First-principles data

## N-decorated V_O near the interface between the (001) face of monoclinic HfO$_2$ and amorphous SiO$_2$, at a depth of 5.9 Å in monoclinic HfO$_2$ from interface 1
TASK results
remark: one site in one model; one charge is only metastable; the same calculation in HSE06 missed its lab check
(+4/+3) charge transition level above the VBM of monoclinic HfO$_2$: -0.02 eV

## single Mg atom adsorbed at a close-packed step of Ta(110)
RPBE results
remark: the same calculation in r2SCAN+rVV10 missed its lab check on barriers
migration barrier on the upper terrace, by hopping: 0.114 eV
hopping activation energy along the base of the step: 0.137 eV
step-down diffusion barrier via the hopping mechanism, relative to the upper-edge site: 0.471 eV
Ehrlich–Schwoebel barrier for hopping (step-descent saddle energy minus terrace saddle energy): 0.437 eV

## hydroxyl-terminated α-Al$_2$O$_3$(0001) at a bridging OH coverage of 15.3 nm⁻², O atom (bonded to W; accepting an H bond from O) of intact adsorbed WOCl4, areal coverage of 0.73 per square nanometer
HSE06 ΔSCF on r2SCAN+rVV10 geometries results
remark: not checked against measurements; a bond of the surface opens; less sure, as electrons probably drifted into a level that the hole pulls down
O 1s core-level shift (CLS) from the line of O bound to W in gas-phase WOCl$_4$: -3.15 eV

## otherwise bare Ge(001)-(2×1) strained −1.5% in plane, reaction SiH2Cl* → SiHCl* + H* (decomposition of an adsorbed fragment; the group's H moves to a surface Ge atom that is three or more bonds from its site, and its Si atom bonds to a surface Ge atom that is two bonds from its site) at the two atoms of one dimer (Ge-SiH2Cl and Ge-Cl), 2.48 nm² surface cell
r2SCAN+rVV10 results
remark: not checked against measurements; a state with two lone dangling bonds may have a lower, spin-polarized form; other bonds change too; the reference surface relaxed to a lower form; the surface rearranged as it relaxed
E$_{rxn}$: 0.31 eV